DFT results

r2SCAN run on amorphous-phase InGaZnO4, 12 O atoms (those within 4 Å of the defect) at an O vacancy (charge 0; the missing O was bonded to 2 In and 1 Zn; nearest metals Zn at 1.7 Å, In at 1.8 Å, In at 2.2 Å, Zn at 2.7 Å and Zn at 3.1 Å) (remark: not checked against measurements; a learned potential made the glass) finished: mean O 1s ΔBE (initial state, same atoms, defective minus defect-free) = 0.06 eV